{"formula": "amorphous SiO2 with 4.1 OH per nm²", "case": "reaction O-H* + Ru(dmpd)2 → O-Ru(dmpd)* + Hdmpd (Ru(dmpd)2 = bis(2,4-dimethylpentadienyl)ruthenium) at a full inhibitor layer of acetic acid (bound by AcOH + OH* → C2H3O2* + H2O; 3.4 per nm²), less one molecule per cell,, 1.45 nm² cell, gas at 10 Pa", "xc": "transition-state theory on optB88-vdW//r²SCAN+rVV10", "remark": "not checked against measurements; a lower path may exist; a spectator ligand has slipped on or left its metal; an unconfirmed saddle; one patch of a glass that a learned potential made; the slab has a lower form; with estimated vibrations", "decadic logarithm of the rate coefficient in s⁻¹ for reaction out of the adsorbed state at 250 °C": -6.1}
{"formula": "OH-terminated amorphous Al2O3 (7.2 OH nm⁻²)", "case": "reaction Mo(CO)6 → Mo(CO)5* + CO at a full inhibitor layer of benzenethiol (bound by PhSH + OH* → C6H5S* + H2O; 2.7 per nm²), 1.11 nm² slab cell, gas phase at 10 Pa", "xc": "transition-state theory on HSE06-D3(BJ)//r²SCAN+rVV10", "remark": "not checked against measurements; an unconfirmed saddle; one patch of a glass that a learned potential made; the slab has a lower form; with estimated vibrations", "decadic logarithm of the rate coefficient in s⁻¹ for reaction out of the adsorbed state at 250 °C": -14.0}
{"formula": "a-Si3N4 surface bearing 4.3 NH2 groups and 4.3 NH groups per nm²", "case": "reaction Mo(CO)6 → MoC6O6(NH2)* (in which the surface's Si-N bond parts, with what it took from the surface in brackets) at a full inhibitor layer of butyltrihydroxysilane (bound by Si(nBu)(OH)3 + NH2* → SiC4H11O3* + NH3; 3.4 per nm²), less one molecule per cell,, 1.16 nm² slab cell, gas phase at 10 Pa", "xc": "transition-state theory on ωB97M-V//r²SCAN+rVV10", "remark": "not checked against measurements; its edge-sharing tetrahedra may be unusually reactive; one patch of a glass that a learned potential made; the reference layer relaxed to a lower form; the slab has a lower form; with estimated vibrations", "decadic logarithm of the rate coefficient in s⁻¹ for reaction out of the adsorbed state at 250 °C": -11.4}
{"formula": "OH-terminated amorphous HfO2 (6.7 OH nm⁻²)", "case": "reaction [C4H9S]* + HfCl4 → Cl* + [C4H9S]HfCl3 at a full inhibitor layer of butanethiol (bound by BuSH + OH* → C4H9S* + H2O; 3.3 per nm²), 1.19 nm² slab cell, gas phase at 10 Pa", "xc": "transition-state theory on optB88-vdW//r²SCAN+rVV10", "remark": "not checked against measurements; from a constrained structure, not a true saddle; one patch of a glass that a learned potential made; the products lie above the transition state; with estimated vibrations", "decadic logarithm of the rate coefficient in s⁻¹ for reaction out of the adsorbed state at 250 °C": 2.8}